DFT-r2SCAN run on W-decorated Σ7(321)/[-111] STGB in fcc-Rh, substituting for Rh, 3.7 solute atoms per nm² (remark: the solute's site lies off the boundary plane) finished: shortest W-Rh contact = 2.60 Å, net atomic charge of the W solute from Bader analysis = 1.15 e, normal expansion relative to the clean grain boundary = 0.03 Å